DFT results

crystal & symmetry & system & functional & remark & result \\
\hline
monoclinic Pd$_8$Sn$_2$Bi & C2/m & - & SevenNet-0 (machine-learned potential) & - & lowest q = 0 optical phonon frequency ν$_{opt}$ (minus sign if imaginary) 47.75 cm^-1 \\
tetragonal V$_2$PdNi$_3$ & P4/mmm & - & hybrid DFT (HSE06) & - & lowest q = 0 optical phonon frequency ν$_{opt}$ (minus sign if imaginary) 86.68 cm^-1 \\
hexagonal lithium antimonide & - & +2.4% biaxial strain in the (0001) plane & DFT (PBEsol) & - & lowest q = 0 optical phonon frequency ν$_{opt}$ (minus sign if imaginary) 49.83 cm^-1; orientationally averaged electronic relative permittivity ε$_r$,∞ 8.372; orientationally averaged refractive index in the long-wavelength limit 2.893 \\
orthorhombic V$_{11}$Mn & Immm & - & DFT (PBEsol) & - & lowest q = 0 optical phonon frequency ν$_{opt}$ (minus sign if imaginary) 154.2 cm^-1 \\
monoclinic RbLiTeBr$_4$Cl$_2$ & C2 & - & DFT (r2SCAN) & - & lowest q = 0 optical phonon frequency ν$_{opt}$ (minus sign if imaginary) 30.55 cm^-1 \\
CoPd2Ni5 & Cmmm & - & EAM (force field) & - & lowest q = 0 optical phonon frequency ν$_{opt}$ (minus sign if imaginary) 82.71 cm^-1 \\
AlB2-type tungsten diboride & - & - & PET-OMat-S (machine-learned potential) & - & lowest q = 0 optical phonon frequency ν$_{opt}$ (minus sign if imaginary) 224.6 cm^-1 \\
Ta3Y2S6 & R32 & - & PET-MAD-S 1.6 (machine-learned potential) & - & lowest q = 0 optical phonon frequency ν$_{opt}$ (minus sign if imaginary) 124.5 cm^-1 \\
hexagonal CoNiPd$_2$ & P$\bar{6}$m2 & - & SevenNet-l3i5 (machine-learned potential) & - & lowest q = 0 optical phonon frequency ν$_{opt}$ (minus sign if imaginary) 39.34 cm^-1 \\
In4AlP4As & R3m & - & PET-OMAD-S+D3(BJ) (machine-learned potential) & - & lowest q = 0 optical phonon frequency ν$_{opt}$ (minus sign if imaginary) 33.43 cm^-1 \\
AlGa & Cmcm & - & hybrid DFT (HSE06) & doubtful: it relaxed to a cell whose proportions differ from the given one's by over 8% & lowest q = 0 optical phonon frequency ν$_{opt}$ (minus sign if imaginary) -65.61 cm^-1 \\
CsNa2As & Pmmn & - & AM05 & - & lowest q = 0 optical phonon frequency ν$_{opt}$ (minus sign if imaginary) 41.29 cm^-1 \\
RuCoTi2Ge2 & Pmc21, #26 & - & DFT (PBEsol) & - & lowest q = 0 optical phonon frequency ν$_{opt}$ (minus sign if imaginary) 50.48 cm^-1 \\
CrMn2Ir & Fm-3m & - & DFT (PBEsol) & doubtful & lowest q = 0 optical phonon frequency ν$_{opt}$ (minus sign if imaginary) 208.7 cm^-1 \\
FePtO4 & Imm2 & - & DFT (r2SCAN) & - & lowest q = 0 optical phonon frequency ν$_{opt}$ (minus sign if imaginary) 21.00 cm^-1 \\
monoclinic RuPd$_2$NiSi$_4$ & Pm & - & SevenNet-l3i5 (machine-learned potential) & - & lowest q = 0 optical phonon frequency ν$_{opt}$ (minus sign if imaginary) 78.18 cm^-1 \\
rhombohedral Rb$_2$KCu$_3$Sb$_2$ & R$\bar{3}$m & - & MACE-MPA-0 (machine-learned potential) & - & lowest q = 0 optical phonon frequency ν$_{opt}$ (minus sign if imaginary) -52.19 cm^-1 \\
V3NiN & Pm-3m & - & BEEF-vdW & - & lowest q = 0 optical phonon frequency ν$_{opt}$ (minus sign if imaginary) 152.4 cm^-1 \\
TiV2C2 & Immm & - & PET-MAD-S 1.6 (machine-learned potential) & - & lowest q = 0 optical phonon frequency ν$_{opt}$ (minus sign if imaginary) 196.3 cm^-1 \\
Hf2FeCoNi2GaAl & Pmm2 & - & SevenNet-0 (machine-learned potential) & - & lowest q = 0 optical phonon frequency ν$_{opt}$ (minus sign if imaginary) 23.96 cm^-1 \\
AuPdNiGa & Pmmm & - & DFT (PBEsol) & doubtful: it relaxed to a cell whose proportions differ from the given one's by over 8% & lowest q = 0 optical phonon frequency ν$_{opt}$ (minus sign if imaginary) 84.15 cm^-1; optical reflectance for 589 nm light 63.81 %; 589 nm refractive index 2.966; extinction coefficient at 589 nm 4.129; 193 nm refractive index 1.541; extinction coefficient at 193 nm 1.861 \\
trigonal ordered Hg$_{0.375}$Zn$_{0.625}$S$_{0.875}$Se$_{0.125}$ & P3m1 & - & PET-MAD-S 1.6 (machine-learned potential) & - & lowest q = 0 optical phonon frequency ν$_{opt}$ (minus sign if imaginary) 16.76 cm^-1 \\
rhombohedral ordered HgSe$_{0.8}$Te$_{0.2}$ & R3m & - & SevenNet-0 (machine-learned potential) & - & lowest q = 0 optical phonon frequency ν$_{opt}$ (minus sign if imaginary) 13.85 cm^-1 \\
monoclinic Rb$_4$HClBr$_2$ & P2/m & - & PET-OMAD-S (machine-learned potential) & - & lowest q = 0 optical phonon frequency ν$_{opt}$ (minus sign if imaginary) 33.62 cm^-1 \\